Calculated properties

Ru at the Ge position (Ru_{Ge}) in rutile GeO₂ (charge 0, spin 1, approx. D2h) was studied in PBEsol on HSE06 geometries, where its total germanium spin population equals 0.01 electrons, its total oxygen spin population equals 0.67 electrons and its total ruthenium spin population equals 1.32 electrons.